DFT results

| crystal | symmetry | method | formation energy [eV per atom] |
|---|---|---|---|
| LiIrS₂O₈ | No. 12 | r2SCAN | -1.38 |